DFT results

At the r²SCAN+D3(BJ) level, H8TiP2F6 in P-3m1 (remark: doubtful) shows a mean electron effective mass of 6.55 m_e.